Task: estimate the PET-OMAD-S+D3(BJ) (machine-learned potential) result for Li2AlBSe4 (I-4).
Answer: E_f -0.8 eV per atom

Task: estimate the PET-MAD-S 1.6 (machine-learned potential) result for Zr2Sn (P63/mmc).
Answer: E_f -0.6 eV per atom

Task: estimate the rev-vdW-DF2 result for GaAl6BN8 (P3m1) (remark: doubtful: it includes the strain energy of another functional's geometry).
Answer: E_f -1.3 eV per atom

Task: estimate the PET-MAD-S 1.6 (machine-learned potential) result for Cu2SiS3 (Cm).
Answer: E_f -0.4 eV per atom

Q: What does DFT-LDA give for BaCa2Ag3O6 (C2/m)?
A: The E_f is -1.9 eV per atom.

Q: What does DFT (r2SCAN) give for AlGaSb2O8 (Cm)?
A: The E_f is -2.0 eV per atom.

Task: estimate the DFT (r2SCAN) result for SnSiP2 (I-42d).
Answer: E_f 0.1 eV per atom

Q: What does hybrid DFT (HSE06) give for Li2CdSiS3Te (Cm)?
A: The E_f is -0.9 eV per atom.

Q: What does rev-vdW-DF2 give for In2TeSe (P3m1) (P3m1 atomic arrangement with 17% mixed pairs)?
A: The E_f is -0.4 eV per atom.

Q: What does PBEsol+D3(BJ) give for LaH2I (R-3m)?
A: The E_f is -1.2 eV per atom.

Task: estimate the DFT-LDA result for Na2HgSiSSe3 (Cm) (remark: doubtful: it includes the strain energy of another functional's geometry).
Answer: E_f -0.7 eV per atom

Task: estimate the vdW-DF result for MoSn2S6 (P-31m).
Answer: E_f -0.6 eV per atom

Q: What does RPA@r2SCAN give for K2Pd (P6/mmm)?
A: The E_f is 0.2 eV per atom.

Task: estimate the SevenNet-l3i5 (machine-learned potential) result for Ca3Ga3Si2SbO14 (P321).
Answer: E_f -2.5 eV per atom

Task: estimate the DFT-LDA result for Hf2VS4Te2 (Cm) (remark: doubtful: it includes the strain energy of another functional's geometry).
Answer: E_f -1.1 eV per atom

Q: What does DFT (PBEsol) give for Ga5Al2As3Sb4 (R3m)?
A: The E_f is -0.2 eV per atom.